Simulation summary

polar orthorhombic (Pca21) HfO2 with Y on 6.25% of the cation sites and compensating vacancies on 1.56% of the O sites, (001) film at +1% biaxial strain, one quasi-random Hf30Y2O63 cell
functional: r2SCAN+rVV10
average bond length l_av of Y: 2.263 Å